Calculated properties

When interstitial palladium in tetragonal BaTiO$_3$ is calculated with r2SCAN (remark: the perfect host is probably unstable at 0 K; the spin is unsure; a lower state may be missing), the unpaired electrons (charge +4) is 2, the unpaired electrons (charge +3) is 1, the unpaired electrons (charge +2) is 0.0, the unpaired electrons (charge +1) is 1, the local moment on the Pd atom (charge +4, in its PAW sphere) is 0.38 μB and the local moment on the Pd atom (charge +3, in its PAW sphere) is 0.28 μB.
When the reaction Ti(N(CH3)2)2(NH3)(Cp)* → Ti(HN(CH3)2)(N(CH3)2)(NH2)(Cp)* on N/Ti-terminated TiN(100) is calculated with optB88-vdW//rev-vdW-DF2 (remark: this method puts whole depositions too far uphill), the reaction energy (each species adsorbed separately) is -0.13 eV.
We ran HSE06 on the nitrogen-vacancy–fluorine complex near the interface of Si$_3$N$_4$-capped polar Al$_{0.25}$Ga$_{0.75}$N (site in Al$_{0.25}$Ga$_{0.75}$N, distance to interface 1 = 1.4 Å, Al$_{0.25}$Ga$_{0.75}$N(0001) metal face next to Si$_3$N$_4$) (remark: one site in one model; a metastable level; this method missed its lab check) and found that its transition level above valence band of Al0.25Ga0.75N (+2/+1) is 3.15 eV and its transition level above valence band of Al0.25Ga0.75N (+1/0) is 2.47 eV.
When the reaction Si-O + NH3 → Si-NH2 + H-O of one molecule with one Si-O bond in amorphous Zn2SiO4 (at one 1.64 Å bond picked as typical, with the attacked Si bonded to 4 O, and the leaving O to 1 Si and 2 Zn at angles of 121° and 125° to the bond) is calculated with PBE0-D3(BJ) on r²SCAN+rVV10 geometries (remark: a learned potential made the glass; the highest of 2 saddles; a higher saddle may lie on the way), the calculated gap of the cell at Γ (at the transition state) is 5.05 eV.
When Ir (fcc) sigma-3 (111)[1-10] symmetric tilt grain boundary containing Mn (one solute per 0.77 nm² of boundary area) is calculated with RPBE (remark: the same calculation in r2SCAN missed its lab check), the segregation energy from a substitutional site in bulk Ir (negative if bound) (most stable site) is -0.10 eV.
When the ABC-type HfF$_4$/SiCl$_4$/H$_2$ thermal ALD process for HfSi on Si-terminated HfSi(210) (axes b < c < a) (doses: 10 Pa for 2 s then 100 Pa for 10 s then 100 Pa for 10 s, with 5 s purges) is calculated with a mean-field microkinetic model on RPBE//rev-vdW-DF2 (worse than guessing on published processes) (remark: this model missed its lab check; some by-products' volatility is assumed; no growth of HfSi; that may be false, as this functional puts deposition too far uphill), the net Hf growth per cycle (100 °C) is 0.00 atoms/nm², the net Si growth per cycle (100 °C) is 0.00 atoms/nm², the net Hf growth per cycle (200 °C) is 0.00 atoms/nm², the net Si growth per cycle (200 °C) is 0.00 atoms/nm², the net Hf growth per cycle (300 °C) is 0.00 atoms/nm² and the net Si growth per cycle (300 °C) is 0.00 atoms/nm².
When the reaction of the silicon oxynitride model cluster Si(NH$_2$)$_3$-OSiH$_3$ with aqueous H$_2$F$_3$⁻ to break the Si–O bond (3 extra explicit H2O, [etchant] = 1 M, associative pathway) is calculated with r²SCAN-D4/SMD//B3LYP-D4 (remark: this method missed its lab check; probably overstates the barrier, as another protonated group would leave first), the Gibbs energy barrier at 25 °C (largest rise from the reactants or any minimum reached first, even off the path) is 86.0 kJ/mol and the log10 of the Eyring rate per bond in s⁻¹ (25 °C, 1 mol/L of etchant) is -2.3.
When the reactant complex of the gas-phase reaction MoH2Cp2 + Si(OH)3(Si(OH)3) → MoH(Si(OH)3)Cp2 + SiH(OH)3 (singlet; second reactant: a molecular model of an oxygen vacancy, which is an Si-Si bond; surface modeled: silica) is calculated with PBE0-D3(BJ)//ωB97X-D3(BJ) (remark: not checked against measurements), the enthalpy at 298 K relative to the separated reactants is -57.6 kJ/mol.
When the reaction O-In(acac)2* + H2O → O-In(OH)(acac)* + Hacac (co-reactant's ligand exchange; following O-H* + In(acac)3 → O-In(acac)2* + Hacac; the grafted In is bonded to one O and one OH of the surface) on α-cristobalite SiO$_2$(101) with a single-silanol surface concentration of 4.9 × 10¹⁴ cm⁻² (1.63 nm² surface cell) is calculated with r²SCAN+rVV10, the length of the new In-O bond in the product is 2.02 Å and the length of the new H-O bond in the product is 0.97 Å.
We ran LC-ωPBE on Ge dangling bond back-bonded to two Ge and one O near the SiO$_2$/Ge(001) interface (0.6 Å into the Ge from interface 1, total charge 0, reaction: Ge• + HCl → Ge-Cl + H) (remark: one path at one site in one model; a route with other bond changes is lower; the released atom ends up bonded, not free; an end point may not be fully relaxed; may include a change elsewhere in the stack; more than one step, with one saddle converged; the path dips below its start; not checked against measurements) and found that its forward barrier is 1.78 eV.
We ran r²SCAN on r²SCAN+rVV10 geometries on a C atom (in C9H17N2Zr; bonded to H, 2 C and Zr; one of 5 alike) of the adsorbed product of the step O-H* + ZrCp(NMe2)3 → O-Zr(C5H5)(NMe2)2* + HNMe2 on hydroxylated (001) surface of monoclinic ZrO$_2$ with 7.5 bridging OH groups per nm² (areal coverage of 0.93 per square nanometer) (remark: the product may have lower forms) and found that its Bader charge of C (ground state) is -0.10 e, its Bader charge of C (with the core hole, counting its charge) is -1.29 e, its adsorbate's gain of Bader electrons with the core hole (which overstates the charge transfer) is 0.18 and its range of the initial-state C 1s shifts over the like atoms (highest less lowest) is 0.11 eV.
We ran r²SCAN ΔSCF on r²SCAN+rVV10 geometries on a Si atom (in SiH3; bonded to 3 H, and to 3 Ta of the surface) of the adsorbed product of the step SiH4 → SiH3* + H* on bare Ta(110) slab (areal coverage of 0.81 per square nanometer) (remark: not checked against measurements; the product may have lower forms) and found that its core-level Si 2p3/2 binding-energy shift (relative to Si bonded to 4 H in gaseous SiH4, after adding the adsorbate-free surface's work function) is -2.80 eV, its initial-state part of the Si 2p3/2 shift (relative to Si bonded to 4 H in gaseous SiH4, after adding the adsorbate-free surface's work function) is 0.97 eV and its final-state (screening) part of the Si 2p3/2 shift (relative to Si bonded to 4 H in gaseous SiH4, after adding the adsorbate-free surface's work function) is -3.77 eV.
We ran r2SCAN on a Ga atom (neighbours O at 1.86, 1.91, 1.98 and 2.13 Å; H at 1.66 Å; nearest metal Zn at 3.15 Å; 1.66 Å from the defect) at an O vacancy holding two H (charge 0; as two H on metals; the missing O was bonded to 2 In, 1 Ga and 1 Zn; nearest metals In at 2.0 Å, In at 2.2 Å, Ga at 2.3 Å, Zn at 2.8 Å and Ga at 3.3 Å) in amorphous In-Ga-Zn oxide (In:Ga:Zn = 3:1:2) (remark: not checked against measurements; a learned potential made the glass; includes a lasting rearrangement of the glass; with the core hole its sign may differ) and found that its initial-state Ga 1s binding-energy shift (relative to its element's mean in the defect-free film) is 0.21 eV and its initial-state Ga 1s binding-energy shift (relative to the same atom without the defect) is 0.51 eV.
We ran HSE06-D3(BJ)//r²SCAN+rVV10 on the reaction Br* + H* → HBr(g) (recombinative desorption) at the two atoms of one dimer (Ge-Br and Ge-H) on chlorine-passivated (2×1) reconstruction of the germanium (001) surface, outside the reaction site (surface cell area 2.56 nm²) (remark: not checked against measurements) and found that its reaction energy (to the separated products) is 2.16 eV, its reaction energy (to the adsorbed products, before desorption) is 1.50 eV and its desorption energy of the gaseous product is 0.66 eV.
We ran r²SCAN+rVV10 on a near-interface Si dangling bond with three C back-bonds at nitrided SiO$_2$ on polar-face 4H-SiC (0.7 Å into the 4H-SiC from interface 1, the Si face, (0001), of 4H-SiC against nitrided SiO2, total charge 0, reaction: Si-H + HCl → Si-Cl + H2) (remark: one path at one site in one model; the products have a lower arrangement; not checked against measurements) and found that its energy of the final state relative to the neutral passivated site alone and HCl in the gas is 0.95 eV.
When one Cd atom on free-standing monolayer 1H-MoTe2 with O in place of one Te of the upper face (where it lands from above, in a periodic sheet of 63 atoms) is calculated with r²SCAN+rVV10, the highest filled level relative to the vacuum (on the atom's side) is -5.17 eV and the lowest empty level relative to the vacuum (on the atom's side) is -4.05 eV.